crystal  symmetry  system  functional  remark  mean atomic volume [Å^3/atom]
BaBi  P63/mmc  -  revPBE0  -  46.0
Zr2ZnAl  Pmmm  -  HSE06  -  18.9
Sr4Ir4Ga2SiGe  I4mm  +1.2% uniaxial strain along [100]  PBEsol  -  22.7
MnPt9Au2  P4/mmm  -  PET-OMat-S (machine-learned potential)  -  15.8
Cr3Fe3Ga2  Pmmm  -  MACE-MPA-0 (machine-learned potential)  -  12.5
W3Cr2  P4/mmm  -  PET-OMat-S (machine-learned potential)  -  14.4
PbCdF4  P4/mmm  at 5 GPa  HSE06  -  14.5
CrAuSe4  P2/m  parallel magnetic moments  PBEsol  -  21.2
Hf2GeAs3  P-4m2  -  LDA  -  17.8
Si2HfVN4  R3m  -  PBEsol  -  9.1
La2YMn4Sn4  Immm  -  HSE06  not the ground state  24.8
La2Ru3CoGa4  P-4m2  -  vdW-DF3-opt2  -  18.2
Li4Ba2SrCaBi4  C2/m  -  SevenNet-0 (machine-learned potential)  -  30.6
Ti2Au2AlGa  P-4m2  -  MS1  -  18.5
stannite-type Cu2CdGeTe4  -  -  PET-OMat-S (machine-learned potential)  -  29.5
ordered InAs0.5Sb0.5  Pmc21  -  MACE-MPA-0 (machine-learned potential)  -  32.8
TaNbO5  Pm  at 5 GPa  PBEsol  -  13.4
Ir3Rh  I4/mmm  -  rMS-RPBEl  -  13.9
In6TeSe2S3  P3m1  -  r2SCAN+D3(BJ)  -  28.9
Zn6Se4TeS  C222  -  Stillinger-Weber (force field)  -  23.3
ZrPd2Ga  P63/mmc  -  PET-MAD-S 1.6 (machine-learned potential)  -  17.0
TiMoCo  P3m1  -  MACE-MPA-0 (machine-learned potential)  -  14.1
Ag2Al2SeS3  C2  -  HSEsol  -  21.4
Be2GeSiAs4  Ama2  -  PBEsol  -  19.3